an O vacancy near the interface of amorphous Al2O3 on β-Ga2O3(-201), 3.1 Å into the amorphous Al2O3 from interface 1, at a site bonded to 3 Al
functional: hybrid DFT (HSE06)
remark: one site in one model; this method missed its lab check
isotropic 27Al hyperfine splitting constant of the atom bearing the most spin density, in the +1 charge state: 369.7 MHz